Calculated properties

LDA gives a bilayer of boron phosphide on WSSe (S-W-Se from the bottom) in AbA Ca stacking (sites lettered from the bottom, anions in capitals, strained to a common lattice) (remark: not checked against measurements) a relative energy with respect to AbA Bc stacking of 52.49 meV per unit cell, a spacing of the atomic planes bounding the van der Waals gap of 3.650 Å, an electrostatic potential of the top vacuum region relative to the bottom one of 816.7 mV and a rigid-layer breathing mode frequency of 44.5 cm⁻¹.